| compound | symmetry | method | result |
|---|---|---|---|
| Y2ZrNi9 | R-3m | r²SCAN | B0 155 GPa |
| antiperovskite Nd3PbN | No. 221 | r2SCAN+rVV10 | bare plasma frequency ωpl 4.11 eV; root-mean-square Fermi velocity 5.25 ×10⁵ m/s; ρλ 15.6 ×10⁻¹⁶ Ω m² |